vdW-DF-cx run on tetragonal Au2InAl3 (space group P-4m2), Au(In)× center, 24-site supercell finished: density of states N(E) averaged over approximately EF ± 0.4 eV = 0.314 states/eV per atom
PBEsol run on trigonal Cr3Fe3GeAs2 (space group P31m), Au(Fe) center, 1/9 substitution (remark: doubtful) finished: density of states N(E) averaged over approximately EF ± 0.4 eV = 1.006 states/eV per atom, spin polarization near EF = 27.34 %, M_tot per cell = 18.77 μ_B, maximum site-projected spin moment = 2.383 μ_B
r2SCAN+SOC run on Mo (space group Im-3m) finished: density of states N(E) averaged over approximately EF ± 0.4 eV = 0.580 states/eV per atom
r2SCAN+rVV10 run on cubic nickel diantimonide (space group Pa-3) finished: density of states N(E) averaged over approximately EF ± 0.4 eV = 0.320 states/eV per atom
PBEsol run on rhombohedral RhCr3S6 (space group R-3) finished: density of states N(E) averaged over approximately EF ± 0.4 eV = 0.399 states/eV per atom, spin polarization near EF = 37.55 %, maximum site-projected spin moment = 2.406 μ_B
PBEsol run on BaMg2AgSi (space group I4mm), neutral Si-on-Ag antisite, 25-atom cell finished: density of states N(E) averaged over approximately EF ± 0.4 eV = 0.397 states/eV per atom
HSE06 run on Cu2Pd3O8 (space group Imm2) finished: density of states N(E) averaged over approximately EF ± 0.4 eV = 0.300 states/eV per atom
BLYP run on tetragonal Ru5Co4Ni (space group P4/m) finished: density of states N(E) averaged over approximately EF ± 0.4 eV = 1.359 states/eV per atom, spin polarization near EF = -0.61 %, maximum site-projected spin moment = 0.758 μ_B